{"formula": "Heusler HfNi2Al", "sg": "Fm-3m", "xc": "DFT-HSE06", "D(E) averaged from about 0.4 eV below to about 0.4 eV above E_F [states/eV per atom]": 0.495}
{"formula": "L21 TiPd2In", "case": "Au_Pd, 1 out of 16", "xc": "DFT-r2SCAN", "D(E) averaged from about 0.4 eV below to about 0.4 eV above E_F [states/eV per atom]": 0.706}
{"formula": "monoclinic Pt7Ni5", "sg": "#10", "xc": "DFT-r2SCAN", "D(E) averaged from about 0.4 eV below to about 0.4 eV above E_F [states/eV per atom]": 1.024, "near-E_F spin polarization [%]": -48.52, "maximum local spin moment [μ_B]": 1.001}
{"formula": "trigonal Pt3TeS3Se2", "sg": "#156", "case": "neutral F_i, calculated in a cell of 36 atoms", "xc": "r2SCAN+D3(BJ)", "D(E) averaged from about 0.4 eV below to about 0.4 eV above E_F [states/eV per atom]": 0.147}
{"formula": "Ti4SiC2S", "sg": "P-6m2", "xc": "DFT-r2SCAN", "D(E) averaged from about 0.4 eV below to about 0.4 eV above E_F [states/eV per atom]": 0.354}
{"formula": "monoclinic Mg9LaY2", "sg": "#12", "case": "neutral V_Mg (site 1 of 3), calculated in a cell of 36 atoms", "xc": "DFT-HSE06", "D(E) averaged from about 0.4 eV below to about 0.4 eV above E_F [states/eV per atom]": 0.727}
{"formula": "Hf3Ge2", "sg": "P4/mbm", "case": "Co substituting for Hf (4-fold site), 1 in 18", "xc": "DFT-r2SCAN", "D(E) averaged from about 0.4 eV below to about 0.4 eV above E_F [states/eV per atom]": 0.535, "near-E_F spin polarization [%]": 0.21, "total spin moment m_s of the cell [μ_B]": 1.859, "maximum local spin moment [μ_B]": 1.957}
{"formula": "MoFeGa", "sg": "P-62m", "case": "Ti substituting for Mo, 1 in 9", "xc": "DFT (LDA)", "remark": "doubtful: the average over energy may be far from the value at the Fermi level itself, and can even change the other way", "D(E) averaged from about 0.4 eV below to about 0.4 eV above E_F [states/eV per atom]": 0.541}
{"formula": "4H-NbSe2", "case": "Na_Nb (site 1 of 3), 1 out of 16", "xc": "r2SCAN+D3(BJ)", "remark": "doubtful: the cells may differ in a second way, such as a distortion that only some of them made, so their differences needn't come from the stated change", "D(E) averaged from about 0.4 eV below to about 0.4 eV above E_F [states/eV per atom]": 0.617}
{"formula": "La3Pt4Zn2Cd2", "sg": "Imm2", "xc": "DFT-PBEsol", "D(E) averaged from about 0.4 eV below to about 0.4 eV above E_F [states/eV per atom]": 0.527, "ΔE_mix vs. Immm La3Pt4Zn4 and Immm La3Pt4Cd4 [meV/atom]": 12.82}
{"formula": "Mo3Cr2N5", "sg": "P-6m2", "case": "neutral N vacancy (next to 6 Cr), 40-atom cell", "xc": "r2SCAN+rVV10", "D(E) averaged from about 0.4 eV below to about 0.4 eV above E_F [states/eV per atom]": 0.580}
{"formula": "tetragonal CaMg5Y4", "sg": "#123", "xc": "MS-PBEl", "D(E) averaged from about 0.4 eV below to about 0.4 eV above E_F [states/eV per atom]": 0.934}